Computed values

Hf3ON (#160); DFT (PBEsol); N(E) within ~0.2 eV of EF: 0.371 states/eV per atom; isotropic shear modulus μ (Hill approximation): 102.2 GPa; VRH Young's modulus: 263.6 GPa; C11: 356.4 GPa; C12: 133.4 GPa; C13: 142.4 GPa
Cu3Au-type Pt3Mg; DFT (PBEsol) (remark: doubtful); N(E) within ~0.2 eV of EF: 0.917 states/eV per atom; average electron speed at the Fermi level: 4.103 10⁵ m/s
Cu5In (#155); r2SCAN+SOC; N(E) within ~0.2 eV of EF: 0.283 states/eV per atom
MnGaGe (#129), -0.8% uniaxial strain along [100]; HSE06 hybrid DFT; N(E) within ~0.2 eV of EF: 0.218 states/eV per atom; spin polarisation in the vicinity of the Fermi level: 2.57 %; max. atomic spin moment ms: 4.009 μB; E_strain: 0.366 meV/atom; uniaxial stress (tension positive): -0.856 GPa; vs lab value: unstrained MnGaGe (Cu2Sb type, P4/nmm): ordered moment 1.66 μB (for Mn, M(I) site)